First-principles data

According to rev-vdW-DF2, GaTe in Fmm2 has a density of states within about 0.2 eV of the Fermi level of 0.016 states/eV per atom.

At the HSEsol+SOC level, ordered Ta0.5Nb0.5Mo in F-43m shows a density of states within about 0.2 eV of the Fermi level of 0.649 states/eV per atom and a mean Fermi velocity of 7.030 10⁵ m/s.

At the r²SCAN level, In3GaTe6 in R3 shows a density of states within about 0.2 eV of the Fermi level of 0.139 states/eV per atom.

According to BEEF-vdW, Si2Ta3Zr in Fmm2 has a density of states within about 0.2 eV of the Fermi level of 0.598 states/eV per atom.

At the LDA (VWN) level, Ti6Ga2C in P4/mmm (+1% uniaxial strain along [001]) shows a density of states within about 0.2 eV of the Fermi level of 1.055 states/eV per atom.

At the r²SCAN level, MnRuNiAl in F-43m shows a density of states within about 0.2 eV of the Fermi level of 0.396 states/eV per atom, a mean Fermi velocity of 1.971 10⁵ m/s, a spin polarisation near the Fermi level of 76.23 %, a shear modulus (Hill average) of 104.4 GPa, a Young's modulus (Hill average) of 264.8 GPa and an elastic constant C11 of 288.3 GPa.

According to r²SCAN+rVV10, NbTiVW in F-43m (+0.75% (001) biaxial strain) has a density of states within about 0.2 eV of the Fermi level of 1.601 states/eV per atom, a mean Fermi velocity of 3.859 10⁵ m/s, an energy relative to the unstrained cell of 1.369 meV/atom and a mean in-plane stress, positive in tension of 1.886 GPa.

At the r²SCAN level, Ag4Mg3Zr in P4/mmm shows a density of states within about 0.2 eV of the Fermi level of 0.494 states/eV per atom.

According to GGA-PBEsol, S5SeV3 in P3m1 has a density of states within about 0.2 eV of the Fermi level of 0.584 states/eV per atom, a spin polarisation near the Fermi level of -32.37 % and a largest spin moment on one atom of 0.818 μB.

At the SG4 level, Hf4RhCd in P4/mmm shows a density of states within about 0.2 eV of the Fermi level of 0.673 states/eV per atom.

At the LDA (VWN) level, CoIr2Ni in C2/m shows a density of states within about 0.2 eV of the Fermi level of 1.471 states/eV per atom, a mean Fermi velocity of 3.127 10⁵ m/s, a spin polarisation near the Fermi level of -11.93 % and a largest spin moment on one atom of 1.496 μB.

According to vdW-DF3-opt1, Y5Zn in P4/mmm has a density of states within about 0.2 eV of the Fermi level of 1.299 states/eV per atom.

According to GGA-PBEsol, NiRhScY in F-43m has a density of states within about 0.2 eV of the Fermi level of 0.590 states/eV per atom, a mean Fermi velocity of 5.627 10⁵ m/s, a shear modulus (Hill average) of 36.91 GPa, a Young's modulus (Hill average) of 100.3 GPa, an elastic constant C11 of 164.2 GPa and an elastic constant C12 of 94.95 GPa.

According to rVV10, Ge2Ir in Fm-3m has a density of states within about 0.2 eV of the Fermi level of 0.402 states/eV per atom and a mean Fermi velocity of 7.312 10⁵ m/s.

At the r²SCAN+SOC level, Hf2NSc in P6_3/mmc (same cell size and shape as Hf2InN) shows a density of states within about 0.2 eV of the Fermi level of 0.679 states/eV per atom.

According to AM05, Zr4GaSiC2 in P-6m2 has a density of states within about 0.2 eV of the Fermi level of 0.348 states/eV per atom.

At the SCAN level, Cu2PtTi in I4/mmm shows a density of states within about 0.2 eV of the Fermi level of 0.610 states/eV per atom and a mean Fermi velocity of 3.443 10⁵ m/s.

According to AM05, GaLa3Zn2 in P4/mmm (+1.5% (100) biaxial strain) has a density of states within about 0.2 eV of the Fermi level of 1.100 states/eV per atom.

According to GGA-PBEsol, Ti3W5 in Cmmm has a density of states within about 0.2 eV of the Fermi level of 1.206 states/eV per atom, a shear modulus (Hill average) of 67.66 GPa, a Young's modulus (Hill average) of 185.0 GPa, a Poisson's ratio (Hill average) of 0.367, a longitudinal speed of sound in a polycrystal of 4.764 km/s and a transverse speed of sound in a polycrystal of 2.180 km/s.

According to LDA, NbPt4 in I4/m has a density of states within about 0.2 eV of the Fermi level of 1.039 states/eV per atom.

At the SCAN+rVV10 level, Ag3Sn in P6_3/mmc shows a density of states within about 0.2 eV of the Fermi level of 0.263 states/eV per atom.

At the AM05 level, CoGe2HfSi2 in R3m shows a density of states within about 0.2 eV of the Fermi level of 0.268 states/eV per atom.

According to TM, AuGa6La in P4/mmm (at 15 gigapascals) has a density of states within about 0.2 eV of the Fermi level of 0.239 states/eV per atom.

According to r²SCAN, B4GaP5 in R3m has a density of states within about 0.2 eV of the Fermi level of 0.066 states/eV per atom.